Calculated properties

| Crystal | Space group | Theory | Remark | Energy of mixing from La4MgIn3 and Sr4MgIn3 in the R-3m structure [meV/atom] |
|---|---|---|---|---|
| Sr2La2MgIn3 | R3m | vdW-DF-C09 | doubtful: it includes the strain energy of another functional's geometry | 28.04 |